Calculated properties

a Si dangling bond (backed by three O) with Sb in place of the Si near the interface of SiO2 on Si(110) (z = 4.3 Å into amorphous SiO$_2$, with z = 0 at interface 2) was studied in HISS (remark: one site in one model; not checked against measurements), where its passivation reaction energy (negative if exothermic) exchanging atoms with rhombohedral Sb and Si (Fermi level at mid-gap of Si) equals 2.23 eV.